[PBEsol+SOC] Ni₂Np (#166), +0.5% uniaxial strain along [0001]: net moment = 0.00 μB per atom [experiment: unstrained Ni2Np (Fd-3m): saturation moment per atom = 0.4 μB]
[DFT-HSE06] Ni₇Pt (#187), -1.2% biaxial strain in the (0001) plane (remark: doubtful: the cells may be in different spin or electronic states, so their differences needn't come from the stated change): net moment = 0.80 μB per atom
[vdW-DF-cx+U] Gd3AlO (P-4m2), at 1.5 GPa: net moment = 0.00 μB per atom
[DFT-r2SCAN] Cd₂Fe₃Ti (#123), on the lattice of TiFe3Al2 (remark: doubtful): net moment = 0.85 μB per atom
[EV93] Co₅Ir₂ (#166), +2.25% biaxial strain in the (0001) plane, other dimensions held: net moment = 1.43 μB per atom
[DFT-r2SCAN] Cu₂Ni₂Co₃ (#160), at 6 GPa: net moment = 0.96 μB per atom
[AM05] Pt₂Co₃Mo₃ (#25): net moment = 0.56 μB per atom
[DFT (LDA)] TaNbCo3Ni3 (Amm2): net moment = 0.00 μB per atom
[DFT-HSE06] MnBa₃Sb₂O₆ (#164): net moment = 0.36 μB per atom
[WC] Cr₃Sn₂Se₈ (#12): net moment = 0.62 μB per atom
[PBEsol+SOC] Al₂Pt₅U (#139): net moment = 0.22 μB per atom
[DFT-HSE06] Mn4Pt2CuAg (C222), +3% biaxial strain in the (001) plane, other dimensions held (remark: doubtful: the result may have an error that comes from the set-up or the analysis): net moment = 0.03 μB per atom
[r2SCAN+SOC] In₄V (#229): net moment = 0.20 μB per atom
[DFT-r2SCAN] CrGeO₄ (#113), on the lattice of MoGeO4: net moment = 0.33 μB per atom
[DFT-r2SCAN] FeRhNi6 (Fmmm): net moment = 1.03 μB per atom
[OFR2] MoFe2Pt3 (P4/mmm), -2.4% biaxial strain in the (001) plane: net moment = 1.08 μB per atom